First-principles data

compound; space group; method; remark; highest Γ-point phonon frequency [cm^-1]
Zn3Sn2Te5; C2/m; PBEsol; without LO-TO splitting; 141